{"formula": "trigonal MgCd2Te3", "sg": "No. 156", "case": "point defect Bi_Te (site 3 of 6), 1 in 18", "xc": "BLYP+D3", "remark": "doubtful: the moment doesn't fit the electron count, so bands are partly filled on this k-mesh", "net spin moment of the cell [μB]": 0.511, "largest spin moment on one atom [μB]": 0.187}
{"formula": "β-GaSe", "sg": "P63/mmc", "case": "B substituting for Se, 1 in 16", "xc": "r2SCAN+D3(BJ)-ATM", "remark": "doubtful: the moment doesn't fit the electron count, so bands are partly filled on this k-mesh", "net spin moment of the cell [μB]": 0.842, "largest spin moment on one atom [μB]": 0.076}
{"formula": "Na2PbMnCl6", "sg": "R3", "case": "Se substituting for Cl (site 1 of 2), 1 in 24", "xc": "r2SCAN+rVV10", "net spin moment of the cell [μB]": 19, "largest spin moment on one atom [μB]": 4.564}
{"formula": "triclinic Al2B4N5P", "sg": "No. 1", "case": "point defect C_N (site 2 of 3), 1 in 15", "xc": "DFT-LDA", "net spin moment of the cell [μB]": 0.938, "largest spin moment on one atom [μB]": 0.142}
{"formula": "monoclinic Sr2CoB2O6", "sg": "No. 12", "case": "point defect Lu_Sr, 1 in 6", "xc": "GGA-PBEsol", "remark": "not the ground state", "net spin moment of the cell [μB]": 8, "largest spin moment on one atom [μB]": 2.342}
{"formula": "In2Ga4P5Sb", "sg": "Cm", "case": "neutral Ga vacancy (site 4 of 4), 36-atom cell", "xc": "r2SCAN0", "net spin moment of the cell [μB]": 1, "largest spin moment on one atom [μB]": 0.316}
{"formula": "monoclinic Ni8Cu3", "sg": "No. 12", "case": "point defect V_Cu^{×} (next to 2 Cu and 10 Ni), 33-atom cell", "xc": "HSE", "net spin moment of the cell [μB]": 19.97, "largest spin moment on one atom [μB]": 1.029}
{"formula": "c-BP", "case": "Cu substituting for B, 1 in 27", "xc": "r²SCAN", "remark": "doubtful", "net spin moment of the cell [μB]": 0.296, "largest spin moment on one atom [μB]": 0.050}
{"formula": "monoclinic Cd3Zn4O7", "sg": "No. 8", "case": "point defect Cu_Zn (site 3 of 4), 1 in 12", "xc": "GGA-PBEsol", "net spin moment of the cell [μB]": 1.08, "largest spin moment on one atom [μB]": 0.557}
{"formula": "tetragonal HfZrO4", "sg": "No. 109", "case": "point defect Cu_i^{×}, 24-atom cell", "xc": "r2SCAN+D3(BJ)", "net spin moment of the cell [μB]": 1, "largest spin moment on one atom [μB]": 0.130}
{"formula": "tetragonal Cs2TlTiBr6", "sg": "No. 139", "case": "point defect I_Br, 1 in 18", "xc": "GGA-PBEsol", "net spin moment of the cell [μB]": 3, "largest spin moment on one atom [μB]": 0.871}
{"formula": "monoclinic MgCu2SiS2Se2", "sg": "No. 5", "case": "point defect N_S, 1 in 8", "xc": "GGA-PBEsol", "remark": "doubtful", "net spin moment of the cell [μB]": 0.142, "largest spin moment on one atom [μB]": 0.027}
{"formula": "VSe", "sg": "Cmcm", "case": "Sn substituting for V, 1 in 16", "xc": "r2SCAN+rVV10", "net spin moment of the cell [μB]": 3, "largest spin moment on one atom [μB]": 2.571}
{"formula": "monoclinic La3YSc2O9", "sg": "No. 8", "case": "point defect F_O (site 3 of 9), 1 in 27", "xc": "DFT-LDA", "net spin moment of the cell [μB]": 0.928, "largest spin moment on one atom [μB]": 0.191}
{"formula": "ε-Fe", "case": "point defect Al_Fe, 1 in 36", "xc": "v2-sregTM", "remark": "doubtful: the cells may be in different spin or electronic states, so their differences needn't come from the stated change", "net spin moment of the cell [μB]": 4.271}
{"formula": "monoclinic Cs3RbCu2P2", "sg": "No. 6", "case": "point defect V_Rb^{×}, 32-atom cell", "xc": "mBEEF", "remark": "doubtful", "net spin moment of the cell [μB]": 0.999}
{"formula": "cubic BeCd3S4", "sg": "No. 215", "case": "point defect Sb_S, 1 in 16", "xc": "DD-RSH-CAM", "net spin moment of the cell [μB]": 1, "largest spin moment on one atom [μB]": 0.224}
{"formula": "tetragonal Ba2SrHf2O7", "sg": "No. 139", "case": "point defect Sr_Hf^{×}, 24-atom cell", "xc": "r2SCAN+D3(BJ)-ATM", "net spin moment of the cell [μB]": 2, "largest spin moment on one atom [μB]": 0.381}
{"formula": "rhombohedral LaSAt", "sg": "No. 166", "case": "point defect As_S, 1 in 8", "xc": "optB88-vdW", "net spin moment of the cell [μB]": 1, "largest spin moment on one atom [μB]": 0.258}
{"formula": "Pu2O2S", "sg": "P-3m1", "case": "neutral S vacancy, 30-atom cell", "xc": "r²SCAN", "net spin moment of the cell [μB]": 62, "largest spin moment on one atom [μB]": 5.063}
{"formula": "triclinic In3AlAs2Sb2", "sg": "No. 1", "case": "point defect V_Sb^{×} (next to 1 Al and 3 In), 32-atom cell", "xc": "mBEEF", "net spin moment of the cell [μB]": 0.999, "largest spin moment on one atom [μB]": 0.199}
{"formula": "monoclinic Ga4BNP4", "sg": "No. 8", "case": "point defect V_P^{×} (site 1 of 4), 30-atom cell", "xc": "WC", "net spin moment of the cell [μB]": 0.996, "largest spin moment on one atom [μB]": 0.174}
{"formula": "trigonal BaFeO6I", "sg": "No. 149", "case": "point defect Ba_i^{×}, 27-atom cell", "xc": "B1WC", "remark": "not the ground state", "net spin moment of the cell [μB]": 13, "largest spin moment on one atom [μB]": 4.090}
{"formula": "cubic Sc2CrH6", "sg": "No. 225", "case": "substitutional vanadium on the Cr site, 1 in 4", "xc": "GGA-PBEsol", "net spin moment of the cell [μB]": 1, "largest spin moment on one atom [μB]": 0.446}
{"formula": "Ga2Al3N5", "sg": "R3m", "case": "neutral Ga vacancy (site 1 of 2), 40-atom cell", "xc": "r²SCAN", "net spin moment of the cell [μB]": 3, "largest spin moment on one atom [μB]": 0.617}
{"formula": "monoclinic V5S8", "sg": "No. 12", "case": "point defect Mg_V (site 1 of 3), 1 in 10", "xc": "HSE", "remark": "doubtful", "net spin moment of the cell [μB]": 5.016, "largest spin moment on one atom [μB]": 1.847}
{"formula": "hexagonal ZnTe", "sg": "No. 181", "case": "point defect Sn_Te, 1 in 12", "xc": "GGA-PBEsol", "remark": "doubtful", "net spin moment of the cell [μB]": 0.207, "largest spin moment on one atom [μB]": 0.035}
{"formula": "TiMnO4", "sg": "P21/c", "case": "neutral O vacancy (next to 2 Mn and 1 Ti), 36-atom cell", "xc": "vdW-DF-C09", "net spin moment of the cell [μB]": 0.000, "largest spin moment on one atom [μB]": 3.245}
{"formula": "CaO", "case": "point defect Ir_Ca, 1 in 16", "xc": "DFT-LDA", "net spin moment of the cell [μB]": 1, "largest spin moment on one atom [μB]": 0.700}
{"formula": "LiCdBO3", "sg": "P-6", "case": "neutral Li-on-Cd antisite, 36-atom cell", "xc": "PBEsol+D3", "remark": "doubtful", "net spin moment of the cell [μB]": 0.345, "largest spin moment on one atom [μB]": 0.076}
{"formula": "tetragonal BaMgBiF", "sg": "No. 129", "case": "point defect Fe_Mg, 1 in 8", "xc": "GGA-PBEsol", "net spin moment of the cell [μB]": 4, "largest spin moment on one atom [μB]": 3.119}
{"formula": "tetragonal La2FeAlO6", "sg": "No. 87", "case": "point defect V_Al^{×}, 40-atom cell", "xc": "GGA-PBEsol", "remark": "not the ground state", "net spin moment of the cell [μB]": 15, "largest spin moment on one atom [μB]": 2.883}